Relaxed structures from a DFT study of Gd on Al's site in Ga7AlAs8 (F-43m)

They can include metastable forms and reference structures, such as a clean host or a free molecule. Learned potentials proposed many of the starting structures, and made any amorphous part.

A periodic cell (Al3As32Ga28Gd, charge +2), relaxed in r2SCAN:
64
Lattice="0 11.3396 0 -11.3396 0 0 0 0 11.3396" pbc="T T T"
Ga -2.828 2.835 0.015
Ga -8.504 8.512 0.015
Al -0.017 5.665 0.069
Al -5.674 11.322 0.07
As -1.405 1.411 1.417
As -7.084 1.464 1.401
As -9.876 4.255 1.401
As -4.253 4.268 1.42
As -7.071 7.087 1.42
As -1.475 7.077 1.422
As -9.929 9.935 1.417
As -4.262 9.864 1.422
Ga -8.506 0.046 2.789
Ga -11.293 2.834 2.789
Ga -5.676 2.863 2.828
Ga -8.477 5.663 2.828
Ga -0.043 8.507 2.785
Ga -2.833 11.297 2.785
Ga -2.89 5.693 2.883
Ga -5.647 8.45 2.884
As -9.928 1.412 4.247
As -4.25 1.384 4.192
As -1.367 4.266 4.2
As -9.956 7.09 4.192
As -1.425 9.914 4.232
As -7.073 9.972 4.2
As -7.078 4.261 4.253
As -4.334 7.005 4.377
Ga -2.698 2.712 5.496
Ga -8.628 8.642 5.496
Ga -8.504 2.835 5.616
Ga -2.851 8.489 5.615
Al -0.011 11.329 5.614
Ga -5.664 0.013 5.655
Ga -11.327 5.676 5.655
Gd -5.781 5.558 6.364
As -7.075 1.428 7.069
As -1.361 1.379 7.108
As -9.911 4.264 7.069
As -1.396 7.104 7.056
As -4.236 9.943 7.055
As -9.961 9.979 7.108
As -3.839 3.874 7.274
As -7.465 7.5 7.273
Ga -8.492 0.026 8.494
Ga -5.619 2.735 8.54
Ga -11.314 2.848 8.494
Ga -8.604 5.72 8.54
Ga -2.719 5.668 8.517
Ga -0.004 8.506 8.496
Ga -5.671 8.62 8.516
Ga -2.834 11.335 8.496
As -9.914 1.426 9.919
As -7.048 4.292 9.857
As -4.272 7.068 9.852
As -1.419 9.921 9.914
As -4.226 1.356 9.995
As -1.365 4.225 9.976
As -9.983 7.114 9.995
As -7.114 9.974 9.976
Ga -11.337 0.002 11.322
Ga -8.486 2.853 11.286
Ga -5.659 5.681 11.328
Ga -2.845 8.494 11.304

A periodic cell (Al3As32Ga28Gd), relaxed in r2SCAN with forces of up to 0.26 eV/Å left:
64
Lattice="0 11.3396 0 -11.3396 0 0 0 0 11.3396" pbc="T T T"
Al -0.053 5.681 0.034
Ga -2.841 8.51 0.019
Al -5.671 11.287 0.042
As -7.102 1.397 1.34
As -1.427 1.405 1.411
As -9.958 4.255 1.354
As -4.242 4.26 1.377
As -7.089 7.11 1.379
As -9.948 9.923 1.41
As -1.474 7.076 1.458
As -4.274 9.872 1.468
Ga -5.651 2.773 2.71
Ga -8.575 5.707 2.718
Ga -8.513 0.012 2.79
Ga -0.003 2.838 2.8
Ga -0.035 8.508 2.829
Ga -2.842 11.32 2.831
Ga -2.924 5.688 2.9
Ga -5.67 8.427 2.908
As -7.231 4.119 3.936
As -9.991 1.357 4.218
As -4.25 1.434 4.226
As -1.405 4.261 4.228
As -9.918 7.109 4.23
As -7.09 9.959 4.223
As -1.477 9.874 4.261
As -4.432 6.917 4.411
Ga -8.553 2.801 5.54
Ga -5.664 0.019 5.648
Ga -2.743 2.773 5.637
Ga -11.338 5.689 5.645
Ga -2.929 8.429 5.644
Ga -8.575 8.623 5.631
Al -0.055 11.297 5.655
Gd -6.17 5.171 6.162
As -7.056 1.485 7.042
As -9.867 4.299 7.036
As -1.364 1.399 7.086
As -1.403 7.111 7.072
As -9.956 9.984 7.085
As -4.24 9.958 7.074
As -3.964 4.115 7.224
As -7.228 7.399 7.214
Ga -2.812 0.013 8.501
Ga -8.492 0.059 8.466
Ga -5.562 2.791 8.546
Ga -11.289 2.867 8.466
Ga -8.549 5.794 8.533
Ga -0.004 8.537 8.499
Ga -2.738 5.705 8.562
Ga -5.648 8.624 8.563
As -9.916 1.437 9.899
As -7.058 4.291 9.855
As -1.363 4.25 9.933
As -4.245 7.111 9.904
As -1.424 9.928 9.934
As -7.106 9.99 9.934
As -4.238 1.352 9.984
As -9.988 7.118 9.974
Ga -11.336 0.016 11.324
Ga -2.812 2.837 11.322
Ga -8.494 2.869 11.281
Ga -5.663 5.687 11.315
Ga -8.511 8.541 11.324

A periodic cell (Al3As32Ga28Gd), relaxed in r2SCAN with forces of up to 0.20 eV/Å left:
64
Lattice="0 11.3396 0 -11.3396 0 0 0 0 11.3396" pbc="T T T"
Al -0.024 5.657 0.025
Ga -2.828 8.494 0.007
Al -5.661 11.292 0.03
As -7.093 1.376 1.362
As -1.412 1.397 1.414
As -9.948 4.226 1.365
As -4.242 4.241 1.397
As -7.087 7.08 1.398
As -1.426 7.074 1.427
As -9.926 9.912 1.412
As -4.249 9.888 1.432
Ga -5.654 2.759 2.745
Ga -8.566 5.666 2.748
Ga -11.334 2.822 2.82
Ga -2.843 5.667 2.84
Ga -5.655 8.466 2.844
Ga -0.006 8.496 2.826
Ga -8.5 11.331 2.816
Ga -2.831 11.317 2.827
As -7.256 4.064 3.989
As -9.973 1.348 4.232
As -4.239 1.41 4.241
As -1.398 4.245 4.241
As -9.914 7.084 4.239
As -7.079 9.921 4.235
As -1.43 9.893 4.245
As -4.264 7.049 4.267
Ga -8.55 2.766 5.604
Ga -2.841 8.473 5.65
Ga -2.744 2.762 5.652
Ga -11.327 5.666 5.662
Ga -8.56 8.576 5.651
Ga -5.658 11.332 5.659
Al -0.026 11.292 5.661
Gd -5.895 5.415 5.888
As -7.066 1.429 7.066
As -1.363 1.374 7.09
As -9.886 4.255 7.062
As -1.402 7.08 7.085
As -4.234 9.922 7.079
As -9.948 9.954 7.091
As -7.244 7.33 7.245
As -3.988 4.063 7.259
Ga -8.491 0.011 8.489
Ga -11.305 2.834 8.487
Ga -8.545 5.719 8.543
Ga -11.331 8.502 8.501
Ga -2.816 11.331 8.501
Ga -5.604 2.765 8.551
Ga -2.746 5.667 8.568
Ga -5.652 8.58 8.561
As -9.912 1.409 9.911
As -1.363 4.226 9.95
As -7.06 4.258 9.884
As -4.24 7.085 9.912
As -1.413 9.907 9.924
As -7.091 9.956 9.95
As -4.233 1.347 9.975
As -9.968 7.085 9.969
Ga -8.487 2.836 11.302
Ga -2.819 2.82 11.334
Ga -5.659 5.666 11.328
Ga -8.504 8.506 11.331
Ga -11.333 11.331 11.33

A periodic cell (Al3As32Ga28Gd), relaxed in r2SCAN with forces of up to 0.27 eV/Å left:
64
Lattice="0 11.3396 0 -11.3396 0 0 0 0 11.3396" pbc="T T T"
Al -0.061 5.671 0.039
Ga -2.838 8.502 0.016
Al -5.669 11.279 0.038
As -7.098 1.389 1.34
As -9.951 4.241 1.338
As -1.426 1.391 1.406
As -4.242 4.252 1.373
As -7.087 7.097 1.374
As -9.949 9.913 1.405
As -1.486 7.062 1.465
As -4.278 9.856 1.464
Ga -5.646 2.764 2.709
Ga -8.576 5.693 2.709
Ga -8.513 0.001 2.783
Ga -11.338 2.828 2.782
Ga -0.04 8.5 2.823
Ga -2.839 11.299 2.823
Ga -2.939 5.673 2.918
Ga -5.664 8.401 2.918
As -7.229 4.111 3.932
As -9.999 1.342 4.207
As -4.237 1.423 4.218
As -1.39 4.25 4.218
As -9.915 7.103 4.218
As -7.089 9.948 4.217
As -1.486 9.854 4.263
As -4.461 6.878 4.438
Ga -8.561 2.778 5.524
Ga -5.656 0.007 5.637
Ga -2.727 2.764 5.624
Ga -11.331 5.684 5.637
Ga -2.941 8.399 5.644
Ga -8.575 8.614 5.625
Al -0.059 11.28 5.649
Gd -6.252 5.089 6.231
As -7.051 1.474 7.028
As -9.866 4.289 7.03
As -1.363 1.387 7.08
As -1.393 7.1 7.071
As -4.24 9.946 7.071
As -9.952 9.978 7.081
As -3.947 4.118 7.206
As -7.222 7.393 7.205
Ga -2.81 0.001 8.496
Ga -8.487 0.054 8.461
Ga -5.542 2.783 8.533
Ga -11.286 2.851 8.461
Ga -8.559 5.799 8.533
Ga -11.338 8.531 8.496
Ga -2.725 5.694 8.564
Ga -5.647 8.614 8.563
As -7.055 4.287 9.841
As -9.913 1.427 9.895
As -1.358 4.234 9.931
As -4.238 7.102 9.898
As -1.421 9.918 9.928
As -7.106 9.981 9.931
As -4.231 1.346 9.978
As -9.995 7.109 9.979
Ga -11.334 0.006 11.319
Ga -2.808 2.828 11.322
Ga -8.484 2.854 11.271
Ga -5.659 5.681 11.307
Ga -8.511 8.53 11.323

A periodic cell (Al3As32Ga28Gd), relaxed in r2SCAN with forces of up to 0.30 eV/Å left:
64
Lattice="0 11.3396 0 -11.3396 0 0 0 0 11.3396" pbc="T T T"
Al -0.037 5.664 0.037
Ga -2.821 8.493 0.016
Al -5.65 11.282 0.031
As -9.934 4.228 1.338
As -7.077 1.375 1.351
As -1.407 1.385 1.411
As -4.22 4.244 1.377
As -7.071 7.09 1.377
As -9.926 9.91 1.408
As -1.452 7.063 1.46
As -4.255 9.862 1.453
Ga -5.624 2.757 2.715
Ga -8.56 5.679 2.708
Ga -11.32 2.823 2.792
Ga -0.007 8.493 2.828
Ga -8.494 11.332 2.8
Ga -2.824 11.297 2.827
Ga -2.894 5.665 2.897
Ga -5.643 8.416 2.893
As -7.218 4.095 3.933
As -9.973 1.344 4.218
As -4.221 1.415 4.228
As -1.373 4.244 4.224
As -9.896 7.082 4.224
As -7.067 9.931 4.227
As -1.452 9.859 4.258
As -4.393 6.918 4.395
Ga -8.527 2.777 5.543
Ga -2.708 2.756 5.632
Ga -11.309 5.669 5.647
Ga -2.89 8.413 5.649
Ga -8.554 8.588 5.632
Ga -5.638 11.337 5.645
Al -0.03 11.277 5.652
Gd -6.128 5.197 6.122
As -7.034 1.46 7.037
As -9.848 4.27 7.041
As -1.343 1.375 7.082
As -1.373 7.089 7.076
As -4.218 9.931 7.075
As -9.931 9.964 7.083
As -3.933 4.098 7.215
As -7.218 7.367 7.223
Ga -8.461 0.034 8.465
Ga -11.273 2.838 8.468
Ga -5.541 2.78 8.53
Ga -8.529 5.758 8.538
Ga -11.316 8.517 8.5
Ga -2.79 11.333 8.499
Ga -2.708 5.679 8.562
Ga -5.625 8.589 8.56
As -9.89 1.414 9.896
As -1.338 4.227 9.935
As -7.034 4.271 9.857
As -4.216 7.086 9.902
As -1.402 9.908 9.931
As -7.078 9.965 9.935
As -4.212 1.346 9.973
As -9.97 7.089 9.975
Ga -11.317 -0.001 11.321
Ga -8.46 2.838 11.279
Ga -2.786 2.821 11.324
Ga -5.642 5.672 11.315
Ga -8.496 8.519 11.321

A periodic cell (Al3As32Ga28Gd), relaxed in r2SCAN with forces of up to 0.13 eV/Å left:
64
Lattice="0 11.3396 0 -11.3396 0 0 0 0 11.3396" pbc="T T T"
Ga -0.003 0.01 0.006
Ga -2.835 2.843 0.007
Ga -5.668 5.687 0.007
Al -0.027 5.681 0.033
Ga -8.512 8.526 0.007
Ga -2.836 8.52 0.016
Al -5.676 11.334 0.036
As -7.104 1.404 1.389
As -1.421 1.423 1.425
As -9.959 4.254 1.391
As -4.25 4.265 1.42
As -7.093 7.106 1.417
As -1.42 7.104 1.425
As -9.93 9.936 1.429
As -4.254 9.936 1.426
Ga -8.51 0.016 2.84
Ga -2.837 0.007 2.84
Ga -5.673 2.794 2.775
Ga -0.005 2.843 2.839
Ga -8.569 5.688 2.773
Ga -2.83 5.7 2.832
Ga -5.663 8.528 2.831
Ga -0.01 8.521 2.84
As -7.27 4.093 4.045
As -4.206 7.156 4.212
As -9.973 1.385 4.257
As -4.252 1.434 4.255
As -1.416 4.267 4.254
As -9.927 7.106 4.256
As -7.092 9.941 4.257
As -1.42 9.937 4.258
Ga -5.671 0.017 5.674
Ga -8.567 2.797 5.652
Ga -2.77 2.793 5.675
Ga -0.004 5.687 5.674
Ga -2.826 8.531 5.668
Ga -8.569 8.588 5.676
Al -0.029 11.335 5.681
Gd -5.807 5.551 5.811
As -7.082 1.445 7.09
As -1.385 1.403 7.109
As -9.916 4.279 7.091
As -1.414 7.106 7.099
As -4.254 9.942 7.096
As -9.96 9.977 7.106
As -4.04 4.093 7.272
As -7.268 7.32 7.273
Ga -8.505 0.031 8.508
Ga -2.836 0.015 8.515
Ga -11.328 2.854 8.509
Ga -0.002 8.524 8.515
Ga -5.644 2.797 8.573
Ga -8.568 5.721 8.574
Ga -2.769 5.687 8.574
Ga -5.673 8.589 8.573
As -9.925 1.433 9.93
As -7.085 4.277 9.922
As -4.253 7.108 9.93
As -1.425 9.934 9.934
As -4.252 1.383 9.979
As -1.384 4.254 9.964
As -9.978 7.111 9.983
As -7.102 9.979 9.965
Ga -8.507 2.855 11.333

A periodic cell (Al7As64Ga56Gd), relaxed in r2SCAN:
128
Lattice="-11.3396 0 11.3396 0 11.3396 11.3396 -11.3396 11.3396 0" pbc="T T T"
Ga -2.836 2.83 0.009
Ga -5.673 5.669 0.006
Ga -8.509 8.503 0.01
As -1.423 1.409 1.424
As -4.254 4.25 1.421
As -7.089 7.086 1.423
As -9.929 9.916 1.424
Ga -5.673 2.835 2.841
Ga -0.006 2.831 2.837
Ga -2.835 5.671 2.837
Ga -11.343 8.499 2.843
Ga -8.51 11.33 2.838
As -9.95 12.728 4.249
As -4.255 1.415 4.256
As -7.084 4.256 4.259
As -1.42 4.25 4.255
As -9.923 7.083 4.256
As -4.252 7.088 4.253
As -7.088 9.918 4.254
As -12.726 9.952 4.258
Ga -5.673 0.001 5.675
Ga -8.503 2.836 5.67
Ga -2.839 2.835 5.675
Ga -11.34 5.667 5.672
Al -5.671 5.677 5.67
Ga -0.005 5.669 5.675
Ga -14.125 8.548 5.67
Ga -8.508 8.504 5.675
Al -11.342 11.347 5.682
Ga -5.671 11.337 5.672
Ga -8.549 14.126 5.666
As -7.09 1.416 7.092
As -9.923 4.249 7.09
As -4.258 4.257 7.083
As -12.758 7.079 7.093
As -7.088 7.086 7.089
As -1.421 7.086 7.091
As -15.598 9.916 7.089
As -9.927 9.92 7.087
As -4.254 9.918 7.09
As -7.092 12.748 7.093
As -12.765 12.757 7.092
As -9.929 15.587 7.092
Ga -8.509 0 8.509
Ga -11.338 2.832 8.511
Ga -5.667 2.836 8.504
Ga -8.505 5.67 8.506
Ga -11.337 8.503 8.506
Ga -5.673 8.503 8.509
Ga -0.007 8.504 8.51
Ga -14.178 11.338 8.506
Ga -8.507 11.329 8.508
Ga -2.836 11.33 8.512
Ga -5.662 14.129 8.548
Ga -11.347 14.172 8.509
Ga -14.177 17.004 8.507
Ga -14.137 5.65 8.551
Ga -17.02 8.555 8.566
Ga -8.558 17.008 8.561
As -9.928 1.41 9.929
As -7.089 4.249 9.924
As -15.593 7.083 9.927
As -9.92 7.087 9.922
As -4.255 7.083 9.924
As -12.755 9.923 9.922
As -7.087 9.918 9.928
As -1.422 9.915 9.93
As -4.248 12.73 9.95
As -15.592 12.758 9.92
As -9.921 12.756 9.922
As -12.759 15.591 9.926
As -7.09 15.586 9.93
As -12.731 4.243 9.956
As -18.434 9.957 9.965
As -9.956 18.429 9.957
Ga -8.51 2.833 11.339
Al -11.342 5.681 11.34
Ga -14.175 8.507 11.342
Ga -8.504 8.502 11.341
Ga -11.338 11.342 11.339
Al -5.682 11.347 11.34
Al -17.004 11.35 11.344
Ga -14.175 14.173 11.337
Ga -8.508 14.172 11.348
Ga -17.011 17.005 11.341
Al -11.344 17.002 11.343
Ga -14.182 19.839 11.344
Ga -11.345 22.674 11.347
As -9.957 4.245 12.729
As -4.257 9.953 12.726
As -18.44 12.728 12.735
As -12.732 18.426 12.732
As -12.76 7.09 12.76
As -7.09 7.079 12.76
As -15.593 9.924 12.754
As -9.922 9.923 12.757
As -12.756 12.757 12.757
As -7.091 12.757 12.765
As -15.596 15.585 12.759
As -9.925 15.592 12.759
Ga -8.552 5.651 14.135
Ga -5.665 8.548 14.127
Ga -17.019 14.124 14.135
Ga -14.126 17.003 14.129
Ga -17.006 8.507 14.174
Ga -11.341 8.506 14.176
Ga -14.172 11.334 14.173
Ga -8.504 11.338 14.179
Ga -11.334 14.173 14.176
Ga -8.506 17.004 14.178
Ga -14.181 22.672 14.182
As -15.426 18.58 15.432
As -18.568 15.437 15.457
As -9.926 7.083 15.594
As -12.754 9.922 15.594
As -7.087 9.916 15.599
As -15.591 12.749 15.592
As -9.918 12.757 15.593
As -12.756 15.584 15.596
Ga -14.173 8.506 17.009
Ga -8.564 8.555 17.022
Al -11.346 11.351 17.004
Ga -14.136 14.127 17.022
Gd -17.03 17.062 17.014
As -9.965 9.958 18.433
As -12.736 12.73 18.441
As -15.464 15.448 18.56
As -18.606 18.595 18.608

A periodic cell (Al3As32Ga28Gd), relaxed in HSE06 with forces of up to 0.18 eV/Å left:
64
Lattice="0 11.3396 0 -11.3396 0 0 0 0 11.3396" pbc="T T T"
Al -0.025 5.659 0.023
Ga -2.828 8.494 0.006
Al -5.664 11.291 0.023
As -7.088 1.373 1.368
As -1.419 1.398 1.415
As -9.948 4.231 1.369
As -4.233 4.244 1.401
As -7.076 7.085 1.402
As -1.427 7.071 1.426
As -9.923 9.905 1.411
As -4.25 9.893 1.428
Ga -5.651 2.765 2.748
Ga -8.559 5.671 2.749
Ga -11.329 2.814 2.82
Ga -2.845 5.675 2.846
Ga -5.648 8.474 2.848
Ga -0.006 8.491 2.829
Ga -8.504 11.33 2.819
Ga -2.83 11.313 2.832
As -7.252 4.071 4.004
As -9.967 1.35 4.245
As -4.242 1.409 4.239
As -1.4 4.24 4.232
As -9.915 7.079 4.241
As -7.078 9.922 4.234
As -4.266 7.055 4.265
As -1.428 9.89 4.252
Ga -8.55 2.771 5.616
Ga -2.75 2.764 5.649
Ga -2.848 8.473 5.649
Ga -8.557 8.571 5.648
Ga -11.332 5.66 5.657
Ga -5.657 11.33 5.657
Al -0.025 11.292 5.665
Gd -5.86 5.454 5.872
As -7.064 1.427 7.065
As -1.368 1.375 7.089
As -9.892 4.257 7.066
As -1.399 7.085 7.077
As -9.945 9.949 7.091
As -4.236 9.921 7.077
As -7.245 7.317 7.244
As -4.005 4.07 7.251
Ga -8.489 0.011 8.488
Ga -11.31 2.834 8.487
Ga -5.615 2.77 8.549
Ga -8.544 5.708 8.545
Ga -11.332 8.5 8.504
Ga -2.82 11.33 8.502
Ga -2.752 5.673 8.556
Ga -5.647 8.569 8.556
As -9.912 1.411 9.91
As -1.371 4.234 9.944
As -7.067 4.253 9.892
As -4.24 7.079 9.918
As -7.09 9.947 9.943
As -1.411 9.911 9.925
As -4.243 1.35 9.967
As -9.966 7.078 9.964
Ga -8.489 2.831 11.31
Ga -2.822 2.818 11.328
Ga -5.66 5.66 11.33
Ga -8.502 8.497 11.33
Ga -11.331 11.332 11.334

A periodic cell (Al3As32Ga28Gd, charge +2), relaxed in HSE06:
64
Lattice="0 11.3396 0 -11.3396 0 0 0 0 11.3396" pbc="T T T"
Ga -2.827 2.836 0.017
Ga -8.504 8.512 0.017
Al -0.02 5.665 0.068
Al -5.675 11.32 0.068
As -1.403 1.407 1.414
As -7.089 1.457 1.4
As -9.882 4.25 1.4
As -4.252 4.268 1.417
As -7.071 7.087 1.417
As -1.47 7.084 1.423
As -9.932 9.936 1.414
As -4.255 9.87 1.423
Ga -8.509 0.037 2.793
Ga -11.302 2.831 2.793
Ga -5.679 2.86 2.821
Ga -8.479 5.66 2.821
Ga -0.034 8.508 2.792
Ga -2.832 11.306 2.792
Ga -2.885 5.694 2.875
Ga -5.646 8.454 2.875
As -9.93 1.409 4.246
As -4.255 1.389 4.193
As -1.364 4.276 4.198
As -9.95 7.084 4.193
As -1.43 9.91 4.233
As -7.064 9.976 4.198
As -7.07 4.27 4.252
As -4.335 7.005 4.365
Ga -2.689 2.71 5.492
Ga -8.629 8.65 5.492
Ga -8.503 2.837 5.611
Ga -2.855 8.484 5.62
Al -0.014 11.326 5.614
Ga -5.662 0.017 5.657
Ga -11.323 5.678 5.657
Gd -5.767 5.572 6.378
As -7.076 1.435 7.064
As -1.359 1.378 7.115
As -9.905 4.264 7.064
As -1.399 7.101 7.056
As -4.238 9.94 7.056
As -9.961 9.981 7.114
As -3.832 3.857 7.286
As -7.482 7.507 7.286
Ga -8.487 0.032 8.49
Ga -5.63 2.732 8.546
Ga -11.307 2.852 8.49
Ga -8.607 5.71 8.546
Ga -2.727 5.672 8.519
Ga -0.009 8.505 8.495
Ga -5.668 8.612 8.519
Ga -2.834 11.33 8.495
As -9.911 1.429 9.919
As -7.049 4.29 9.857
As -4.275 7.065 9.858
As -1.421 9.918 9.919
As -4.222 1.354 9.995
As -1.366 4.224 9.971
As -9.985 7.117 9.995
As -7.116 9.973 9.971
Ga -11.336 0.003 11.316
Ga -8.483 2.857 11.287
Ga -5.662 5.678 11.326
Ga -2.851 8.489 11.306

A periodic cell (Al3As32Ga28Gd, charge +2), relaxed in DD-RSH-CAM with forces of up to 0.14 eV/Å left:
64
Lattice="0 11.3396 0 -11.3396 0 0 0 0 11.3396" pbc="T T T"
Ga -2.828 2.837 0.02
Ga -8.503 8.512 0.019
Al -0.022 5.663 0.071
Al -5.676 11.317 0.071
As -1.403 1.407 1.414
As -7.088 1.458 1.395
As -9.881 4.252 1.395
As -4.253 4.271 1.417
As -7.069 7.087 1.417
As -1.472 7.083 1.419
As -9.932 9.936 1.414
As -4.257 9.867 1.419
Ga -8.509 0.038 2.791
Ga -11.301 2.831 2.791
Ga -5.678 2.86 2.82
Ga -8.48 5.662 2.82
Ga -0.035 8.507 2.79
Ga -2.833 11.305 2.79
Ga -2.888 5.696 2.878
Ga -5.644 8.452 2.878
As -9.933 1.407 4.248
As -4.256 1.388 4.191
As -1.362 4.278 4.195
As -9.952 7.083 4.191
As -1.429 9.911 4.232
As -7.062 9.978 4.195
As -7.063 4.276 4.253
As -4.347 6.992 4.376
Ga -2.68 2.702 5.487
Ga -8.638 8.66 5.487
Ga -8.502 2.838 5.609
Ga -2.858 8.482 5.616
Al -0.015 11.325 5.61
Ga -5.663 0.018 5.657
Ga -11.322 5.677 5.657
Gd -5.771 5.568 6.405
As -7.076 1.438 7.063
As -1.351 1.372 7.113
As -9.902 4.264 7.063
As -1.399 7.103 7.053
As -4.236 9.94 7.052
As -9.968 9.989 7.113
As -3.815 3.842 7.296
As -7.497 7.525 7.296
Ga -8.486 0.034 8.489
Ga -11.305 2.853 8.489
Ga -8.613 5.711 8.55
Ga -2.722 5.674 8.52
Ga -0.009 8.505 8.493
Ga -5.666 8.617 8.52
Ga -2.834 11.33 8.494
Ga -5.628 2.727 8.55
As -7.047 4.293 9.849
As -9.911 1.429 9.919
As -4.277 7.062 9.85
As -1.421 9.918 9.918
As -4.222 1.348 10.003
As -1.362 4.224 9.974
As -9.992 7.117 10.003
As -7.116 9.977 9.974
Ga -11.336 0.003 11.315
Ga -8.48 2.86 11.279
Ga -5.662 5.678 11.324
Ga -2.854 8.486 11.299

A periodic cell (Al3As32Ga28Gd), relaxed in DD-RSH-CAM with forces of up to 0.16 eV/Å left:
64
Lattice="0 11.3396 0 -11.3396 0 0 0 0 11.3396" pbc="T T T"
Al -0.027 5.658 0.025
Ga -2.829 8.493 0.004
Al -5.664 11.289 0.026
As -7.088 1.37 1.363
As -1.418 1.398 1.414
As -9.95 4.231 1.364
As -4.232 4.246 1.4
As -7.074 7.085 1.401
As -1.425 7.071 1.424
As -9.923 9.906 1.411
As -4.251 9.894 1.427
Ga -5.647 2.761 2.742
Ga -8.564 5.675 2.744
Ga -11.33 2.815 2.82
Ga -2.846 5.675 2.847
Ga -5.648 8.473 2.849
Ga -0.004 8.491 2.829
Ga -8.504 11.329 2.818
Ga -2.831 11.315 2.832
As -7.26 4.062 3.989
As -9.972 1.345 4.246
As -4.242 1.41 4.24
As -1.399 4.242 4.231
As -9.914 7.079 4.242
As -7.076 9.923 4.233
As -4.272 7.048 4.272
As -1.427 9.891 4.252
Ga -8.552 2.769 5.614
Ga -2.744 2.76 5.645
Ga -2.849 8.471 5.649
Ga -8.561 8.577 5.644
Ga -11.33 5.66 5.658
Ga -5.658 11.331 5.658
Al -0.028 11.29 5.664
Gd -5.872 5.441 5.884
As -7.063 1.432 7.064
As -1.363 1.372 7.089
As -9.887 4.259 7.064
As -1.398 7.086 7.075
As -4.234 9.922 7.075
As -9.948 9.954 7.091
As -3.99 4.062 7.259
As -7.252 7.332 7.251
Ga -8.487 0.015 8.487
Ga -11.305 2.835 8.486
Ga -8.546 5.71 8.547
Ga -11.332 8.5 8.504
Ga -2.819 11.329 8.502
Ga -5.613 2.768 8.551
Ga -2.747 5.677 8.561
Ga -5.643 8.575 8.56
As -9.912 1.41 9.91
As -1.366 4.233 9.947
As -7.065 4.255 9.887
As -4.241 7.079 9.917
As -1.411 9.911 9.925
As -7.09 9.953 9.945
As -4.244 1.345 9.973
As -9.971 7.076 9.97
Ga -8.487 2.833 11.305
Ga -2.822 2.818 11.329
Ga -5.66 5.66 11.329
Ga -8.502 8.498 11.33
Ga -11.331 11.333 11.333
